DFT results

GaTi3Zn2 (P4/mmm, #123) | HISS+SOC | calculated band gap 0.00 eV